crystal	space group	functional	mean refractive index change per unit pressure [10⁻³ per GPa]	max. stress optical coefficient (SOC) [per TPa]	max. AOFM for longitudinal acoustic waves [10⁻¹⁵ s³/kg]	maximum Brillouin figure of merit n⁷p²/(ρv) [10⁻⁹ m² s/kg]
ζ-vanadia	-	r2SCAN+rVV10	16.28	14.89	31.6	1070
tetragonal CdI₆In₄	P4/mnc, #128	r2SCAN+rVV10	135.10	88	854.41	4860.4
tetragonal AgCsO	I4/mmm, #139	r2SCAN+rVV10	28.66	29.6	51.27	370.2
B1 rubidium bromide	-	r2SCAN+rVV10	24.47	19.3	15.61	162.7